1. AgAuAl2Se4 [I-4]: HISS+SOC calculated band-gap energy 2.13 eV
2. CsCuSi₂ [P4₂/mmc]: r2SCAN effective mass of electrons 0.29 mₑ
3. Na₂TlNbO₄ [I4̄2m]: PBEsol calculated lowest direct band-gap energy E_dir 3.531 eV
4. AuSbSe₂ [R3̄m]: vdW-DF-C09 E_form 0.11 eV atom⁻¹
5. Na₂LiRhH₆ [P3̄m1]: r2SCAN volume 11.5 A^3/atom
6. Ag₂HgSnTe₄ [I4̄2m]: PBEsol (remark: without LO-TO splitting) top zone-centre optical mode 178 cm-1
7. 1T-manganese diselenide: LAK net magnetization 1.01 Bohr magnetons per atom [expt.: MnSe2 (P-3m1): saturation moment per atom = 1.3 μB (monolayer, film, approximate, MBE-grown on GaSe-seeded GaAs)]
8. In₄SnO₈ [C2/m]: SevenNet-l3i5 (machine-learned potential) E_form -1.53 eV atom⁻¹
9. Ge₆S₂Se₃Te [P2/m]: PBEsol lowest zone-centre optic mode frequency (negative when imaginary) -100.0 cm-1
10. MgFeNi₂C [P4/mmm]: MVS electronic density of states near the Fermi level (within about 0.2 eV) 0.745 states/eV per atom, spin polarization around the Fermi energy -9.04 %, maximum spin magnetic moment on a single atom 2.490 Bohr magnetons
11. Sc₂Se₂Te [Immm]: WC effective mass of electrons 0.55 mₑ
12. TaRh₃ [R3̄m]: WC electronic density of states near the Fermi level (within about 0.4 eV) 0.596 states/eV per atom